formula	symmetry	functional	mean atomic volume [Å³/atom]
RbAuSe₂	#47	HSEsol	31.3
Cs2AgCl4	I4/mmm	HSEsol	31.8
Ba₂InBSe₅	#26	PBE	30.6
Pt₃Tl₄Bi₂	#140	r2SCAN	24.6